Computed values

formula & space group & case & theory & result \\
\hline
wurtzite AlN & - & Clᵢ & DD-RSH-CAM & nearest-neighbour Cl–N distance, charge state +1 1.66 Å; nearest-neighbour Cl–Al distance, charge state -1 2.07 Å \\
Si₂ON₂ & Cmc2₁, no. 36 & Clᵢ & DD-RSH-CAM & nearest-neighbour Cl–N distance, charge state +1 1.74 Å; nearest-neighbour Cl–O distance, charge state 0 2.24 Å; nearest-neighbour Cl–O distance, charge state -1 2.65 Å \\
GaAl7N8 & Cm & interstitial Cl, an ordered alloy & DD-RSH-CAM & nearest-neighbour Cl–N distance, charge state +1 1.66 Å; nearest-neighbour Cl–Al distance, charge state -1 2.18 Å \\
wurtzite InN & P6₃mc, no. 186 & Clᵢ & DFT-r2SCAN & nearest-neighbour Cl–N distance, charge state +1 1.77 Å \\